DFT results

Within PBEsol on r2SCAN+rVV10 geometries, the 7-cation-layer free-standing (0001) slab of hexagonal wurtzite ZnO (P63mc) (2×2 cell, with 2 × (OH⁻ added on the positive face and H⁺ added on the negative face), doped with 1 Ga for Zn and 1 N for O per 36 Å² cell, dopants in the outermost cation layer at the polarization's positive face) (remark: the same calculation in r2SCAN+rVV10 missed its lab check) is found to have a ΔE_seg(Ga) relative to the middle of the film, < 0 if favorable of -0.352 eV per Ga.